First-principles data

compound; system; method; remark; result
clean Mo(110); "reaction Mo(NtBu)2(NMe2)2 → Mo(NtBu)(NMe2)2* + NtBu* (Mo(NtBu)2(NMe2)2 = bis(tert-butylimido)bis(dimethylamido)molybdenum) at a full inhibitor layer of aniline (bound by aniline → C6H6N* + ½ H2; 2.6 per nm²), less one molecule per cell,, 1.54 nm² surface unit cell"; optB88-vdW//r2SCAN+rVV10; not checked against measurements; "transition-state energy referenced to the reactants at infinite separation 0.65 eV; activation barrier from the adsorbed state 1.86 eV; ΔETS, inhibited minus uninhibited surface, each at its best site 4.87 eV; final-state energy with products adsorbed, relative to reactants at infinite separation 0.52 eV"
a-SiO2 with an OH site density of 4.1 sites/nm²; "reaction Ru(PhEt)(Et-chd) → Ru(PhEt)* + Et-chd (Ru(PhEt)(Et-chd) = (1-ethyl-1,4-cyclohexadiene)(ethylbenzene)ruthenium) at a full inhibitor layer of bis(dimethylamino)dimethylsilane (bound by SiMe2(NMe2)2 + H* → SiC4H12N* + C2H7N; 2.1 per nm²), 1.45 nm² surface unit cell"; r2SCAN+rVV10; "not checked against measurements; from a constrained structure, not a true saddle; one patch of a glass that a learned potential made; the slab has a lower form; the true top may be higher"; "transition-state energy referenced to the reactants at infinite separation 2.19 eV; activation barrier from the adsorbed state 3.05 eV; ΔETS, inhibited minus uninhibited surface, each at its best site 1.88 eV"
clean W(110); "reaction [C2H3O2]* + Hf(MeCp)2Me(OMe) → Me* + [C2H3O2]Hf(MeCp)2(OMe)* (Hf(MeCp)2Me(OMe) = methoxo(methyl)bis(methylcyclopentadienyl)hafnium) at a full inhibitor layer of acetic acid (bound by AcOH → C2H3O2* + ½ H2; 7.4 per nm²), less one molecule per cell,, 1.48 nm² surface unit cell"; rev-vdW-DF2//r2SCAN+rVV10; "not checked against measurements; from a constrained structure, not a true saddle"; "transition-state energy referenced to the reactants at infinite separation 4.53 eV; activation barrier from the adsorbed state 4.98 eV"
bare (100) face of TiN; "reaction Mo(C6H6)2 → C12H11Mo* + H* (by C-H scission, on the surface's metal atoms) at a full inhibitor layer of acetylacetone (enol) (bound by Hacac → C5H7O2* + ½ H2; 3.4 per nm²), 1.78 nm² surface unit cell"; r2SCAN+rVV10; "not checked against measurements; a structure isn't fully relaxed; from a constrained structure, not a true saddle"; "transition-state energy referenced to the reactants at infinite separation 4.74 eV; ΔETS, inhibited minus uninhibited surface, each at its best site 4.42 eV"
amorphous Al2O3 with 7.2 OH per nm²; "reaction [C4H9O3P]H* + MoO2Cl2 → [C4H9O3P]MoOCl2(OH)* at a full inhibitor layer of butylphosphonic acid (bound by BuPO3H2 + OH* → PC4H10O3* + H2O; 5.4 per nm²), 1.11 nm² cell"; rev-vdW-DF2//r2SCAN+rVV10; "not checked against measurements; an unconfirmed saddle; one patch of a glass that a learned potential made; the reference layer relaxed to a lower form; the slab has a lower form"; "transition-state energy referenced to the reactants at infinite separation 0.96 eV; activation barrier from the adsorbed state 1.27 eV"
amorphous HfO2 with 6.7 OH per nm²; "reaction O-H* + HfCl4 → O-HfCl3* + HCl at a full inhibitor layer of ethanethiol (bound by EtSH + OH* → C2H5S* + H2O; 3.3 per nm²), 1.19 nm² cell"; rev-vdW-DF2//r2SCAN+rVV10; "not checked against measurements; from a constrained structure, not a true saddle; one patch of a glass that a learned potential made"; "transition-state energy referenced to the reactants at infinite separation -0.56 eV; activation barrier from the adsorbed state 0.58 eV; ΔETS, inhibited minus uninhibited surface, each at its best site 0.75 eV"
Si32C16O48H32 supercell representing OSG (SiCOH) with one CH2 bridge per three oxygen bridges; reaction Si-C + HF → Si-F + H-C of one molecule with one Si-C bond, one site picked for a low-lying TS, d(Si–C) = 1.86 Å, attacked Si bound to 2 O + 2 C, leaving C to 2 H + 2 Si, ∠Si–C–X = 105°, 106°, 126°; PBE0-D3(BJ) on r2SCAN+rVV10 geometries; "barely checked against measurements; the glass is a bond-switching model; probably about 0.2 eV too low, to judge by coupled cluster on molecules"; "TS energy (relative to the isolated molecule and bare glass) 1.34 eV; activation barrier ΔE‡ referenced to the molecule's most stable precursor state at the bond 1.63 eV"
clean Ru(0001); "reaction HfCp(NMe2)3 → Hf(C5H5)(NMe2)2* + NMe2* (HfCp(NMe2)3 = (cyclopentadienyl)tris(dimethylamido)hafnium) at a full inhibitor layer of HCOOH (bound by HCOOH → CHO2* + ½ H2; 7.6 per nm²), less one molecule per cell,, 1.57 nm² surface unit cell"; optB88-vdW//r2SCAN+rVV10; "not checked against measurements; an unconfirmed saddle; the inhibitors move aside, over an unknown barrier"; "transition-state energy referenced to the reactants at infinite separation 0.99 eV; activation barrier from the adsorbed state 2.19 eV; ΔETS, inhibited minus uninhibited surface, each at its best site 2.69 eV"
bare Cu(111); "reaction [C8H17S]* + Ru(EtCp)2 → EtCp* + [C8H17S]Ru(EtCp) (Ru(EtCp)2 = bis(ethylcyclopentadienyl)ruthenium) at a full inhibitor layer of 1-octanethiol (bound by OctSH → C8H17S* + ½ H2; 6.1 per nm²), less one molecule per cell,, 1.48 nm² cell"; optB88-vdW//r2SCAN+rVV10; "not checked against measurements; a higher saddle may lie on the way; an inhibitor lifts off the surface, over an unknown barrier; from a constrained structure, not a true saddle; includes a rearrangement of the surface; the top may be a constrained point on the way into the layer"; transition-state energy referenced to the reactants at infinite separation 1.73 eV
amorphous Si3N4 with surface densities of 4.3 NH2 and 4.3 NH per nm²; "reaction N-H* + HfCl4 → N-HfCl3* + HCl at a full inhibitor layer of pivalic acid (bound by tBuCOOH + NH2* → C5H9O2* + NH3; 3.4 per nm²), less one molecule per cell,, 1.16 nm² surface unit cell"; HSE06-D3(BJ)//r2SCAN+rVV10; "not checked against measurements; from a constrained structure, not a true saddle; its edge-sharing tetrahedra may be unusually reactive; one patch of a glass that a learned potential made; the slab has a lower form; the true top may be higher"; "transition-state energy referenced to the reactants at infinite separation 0.31 eV; activation barrier from the adsorbed state 1.78 eV; ΔETS, inhibited minus uninhibited surface, each at its best site 1.80 eV"
silicon-rich a-SiN:H ([H] = 13 at.%, cell composition Si52N56H16); reaction Si-N + H2 → Si-H + H-N of one molecule with one Si-N bond, averaged over 3 representative bonds; PBE0-D3(BJ) on r2SCAN+rVV10 geometries; "barely checked against measurements; the glass is a bond-switching model; probably about 0.2 eV too low, to judge by coupled cluster on molecules; at some sites the attacked bond doesn't fully break; at some sites a higher saddle may lie on the way"; "TS energy (relative to the isolated molecule and bare glass) 2.39 eV; activation barrier ΔE‡ referenced to the molecule's most stable precursor state at the bond 2.34 eV"
hydrogenated amorphous silicon, with 10% H (modelled as H12Si108); reaction Si-H + HF → Si-F + H2 of one molecule with one Si-H bond, at one 1.5 Å bond picked for a low product, with the attacked Si bonded to 1 H and 3 Si, and the leaving H to 1 Si; r2SCAN+rVV10; "barely checked against measurements; a learned potential made the glass; some cells of the glass have a lower form; probably about 0.2 eV too low, to judge by coupled cluster on molecules"; TS energy (relative to the isolated molecule and bare glass) 1.08 eV
SiBCN glass (H atomic fraction 8%, model stoichiometry Si28B24N54C8H10); reaction Si-N + H2 → Si-H + H-N of one molecule with one Si-N bond, at one representative 1.77 Å Si–N bond, attacked Si coordinated by 4 N, leaving N by 1 B and 2 Si at 110° and 130° to that bond; r2SCAN on r2SCAN+rVV10 geometries; "barely checked against measurements; the glass is a bond-switching model; this glass's gap and easiest reactions may be those of defects; probably about 0.2 eV too low, to judge by coupled cluster on molecules; the highest of 2 saddles; the attacked bond doesn't fully break"; "TS energy (relative to the isolated molecule and bare glass) 2.79 eV; activation barrier ΔE‡ referenced to the molecule's most stable precursor state at the bond 2.86 eV"
low-k organosilicate glass (SiCOH) with a 2:3 CH3:Si ratio (Si27C18O45H54 supercell); reaction Si-CH3 + HF → Si-F + CH4 of one molecule with one Si-CH3 bond, representative scissile bond of 1.83 Å, attacked Si center bearing 3 O and 1 C, departing C bearing 3 H and 1 Si, angled 110°, 110° and 113° from that bond; PBE0-D3(BJ) on r2SCAN+rVV10 geometries; "barely checked against measurements; the glass is a bond-switching model; probably about 0.2 eV too low, to judge by coupled cluster on molecules"; "TS energy (relative to the isolated molecule and bare glass) 1.53 eV; activation barrier ΔE‡ referenced to the molecule's most stable precursor state at the bond 1.96 eV"
hydroxylated monoclinic ZrO2(-111), with 4.5 bridging OH per nm²; "reaction Zr(NMe2)4 → Zr(NMe2)3* + NMe2* (Zr(NMe2)4 = tetrakis(dimethylamido)zirconium) at a full inhibitor layer of (dimethylamino)trimethylsilane (bound by SiMe3(NMe2) + H* → SiC3H9* + C2H7N; 3.0 per nm²), 1.33 nm² cell"; HSE06-D3(BJ)//r2SCAN+rVV10; "not checked against measurements; a higher saddle may lie on the way; from a constrained structure, not a true saddle"; "transition-state energy referenced to the reactants at infinite separation 2.64 eV; activation barrier from the adsorbed state 3.44 eV; ΔETS, inhibited minus uninhibited surface, each at its best site 4.60 eV"
Cu2O(100) with a bridging OH density of 5.6 nm⁻², as a model of the native oxide on Cu; reaction MoO2Br2 → MoO2Br* + Br* (with one of the surface's OH pulled off it and onto the Mo), 1.43 nm² surface unit cell; r2SCAN+rVV10; this method missed its lab check on barriers; transition-state energy referenced to the reactants at infinite separation -1.04 eV